Calculated properties

r2SCAN+rVV10 gives cubic VN (100) on cubic SrO (100) (remark: this method failed a lab check: work of separation) a work of separation of 0.681 J/m^2.

PBEsol gives tetragonal Zr$_2$Ta$_2$NbAl$_{15}$ in P4/mmm a net magnetization of 0.00 μB per atom.

r2SCAN+rVV10 predicts that cubic Ac (110) on cubic BAs (110), fit 3 has a shortest interatomic distance across the interface of 2.60 Å and an interfacial dipole of -2.21 eV.

r2SCAN+rVV10 gives the W (110)/MoN (10−10) interface a work of separation of 4.14 J/m^2, a min(W$_{sep}$, 2γ_metal) of 4.14 J/m^2, a Young contact angle θ$_Y$ of 86.6 degrees and an equilibrium interfacial distance d$_0$ of 1.58 Å.

r2SCAN+rVV10 with HSE06 band edges gives rhombohedral NaBiO$_3$ (0001) deposited on rhombohedral Ga$_2$O$_3$ (01-12) an E$_v$(film) - E$_v$(substrate) of -0.764 eV and an E$_c$(film) - E$_c$(substrate) of -2.76 eV.

r2SCAN+rVV10 predicts that cubic ZrMo$_2$ (100) on monoclinic La$_2$Si$_2$O$_7$ (011) (remark: this method failed a lab check: work of separation) has a work of separation of 1.68 J/m^2.

derived from HSE06 and from an estimate of the branch point (r2SCAN) predicts that triclinic PbHg$_3$CdZn$_4$Sn$_3$O$_{16}$ in P1 has a shifted CNL position E$_{CNL}$ − E$_C$ of 1.170 eV.

r2SCAN+rVV10 predicts that cubic PbTe (100) on cubic BaSe (100) has a work of separation of 0.699 J/m^2, a shortest interatomic distance across the interface of 3.20 Å and an interfacial dipole of 1.44 eV.

r2SCAN+rVV10 predicts that orthorhombic Cu$_3$Al (021) on cubic SrF$_2$ (111) (remark: this method failed a lab check: work of separation) has a work of separation of 0.591 J/m^2.

r2SCAN+rVV10 predicts that Fm-3m Ir(100) on Fd-3m C(110), fit 3 (remark: this method failed a lab check: work of separation) has a work of separation of 5.42 J/m^2.

r2SCAN predicts that Pt$_3$Au in contact with HfO$_2$ (remark: a learned potential made the glass) has a separated-electrode WF of 5.28 eV and an unrelaxed work of adhesion of 1.13 J/m^2.

r2SCAN+rVV10 predicts that cubic Pt (111) on rhombohedral ZnPdF$_6$ (01-12) (remark: this method failed a lab check: work of separation) has a work of separation of 0.800 J/m^2.